Computed values

A (111)-oriented surface of hatchite (PbAgTlAs2S5) was studied in DFT (r2SCAN), where its surface energy per unit area equals 0.15 J/m2.

Within r2SCAN+rVV10, Co2PdNb4Te12 [C2/m] is found to have a heat of formation of -0.42 eV/atom.